Simulation summary

Al11FeLa [P-1], neutral aluminum-site vacancy (next to 8 Al and 1 Fe), 26-atom supercell, elemental reference states | HSE06 hybrid DFT (remark: doubtful: it includes the strain energy of another functional's geometry) | ΔEf: 0.72 eV
CCo2Cr2 [C2/m] | r2SCAN meta-GGA | magnetization M: 0.87 μ_B/atom
Si8TaTi4V3 [Pmm2], neutral vanadium-on-titanium antisite defect (site 4 of 4), 32 atoms per supercell | OFR2 | average DOS within approximately ±0.4 eV of the Fermi level: 0.621 states/eV per atom
PtS6SnTi [R3], 2D sheet, number of layers: 4 | HSEsol (remark: doubtful: the cells may differ in a second way, such as a distortion that only some of them made, so their differences needn't come from the stated change) | ionization energy: 6.95 eV
FeMnTi2 [Fm-3m], (110) surface plane, 8.3-Å-thick slab | PET-OMat-S (machine-learned potential) | E_surf: 2.39 J m-2
Ge2IrPt [P21/m], (010) surface plane, 7.4-Å-thick slab | HISS | theoretical Eg: 0.00 eV
IrSnU [P-62m], neutral iridium-on-uranium antisite defect, 27-atom supercell, elemental reference states | r2SCAN meta-GGA (remark: doubtful: it includes the strain energy of another functional's geometry) | ΔEf: 2.36 eV
beryllium diphosphide [P41212] | HSE06 hybrid DFT | theoretical lowest direct bandgap: 2.183 eV
La3Rh2In3 [P-62m], (10-10) surface, 19.8 Å film | vdW-DF-cx | average DOS within approximately ±0.2 eV of the Fermi level: 0.684 states/eV per atom
lanthanum ytterbium oxide [Pnma], neutral oxygen-site vacancy (4-fold site), 40 atoms per supercell | DFT (PBEsol) (remark: doubtful) | average DOS within approximately ±0.4 eV of the Fermi level: 3.078 states/eV per atom
Cu4Pd5 [I4/mmm], neutral copper-on-palladium antisite defect (next to 6 Cu and 6 Pd), supercell of 27 atoms, under copper-rich conditions | r2SCAN+D3(BJ)-ATM | ΔEf: -0.23 eV
FeGeNb [Pnma], (010) surface plane, 7.6-Å-thick slab | r2SCAN meta-GGA | average distance from each atom to its closest neighbor: 2.454 Å | extent of the slab's atomic coordinates along the surface normal: 6.384 Å | minimum interatomic distance: 2.338 Å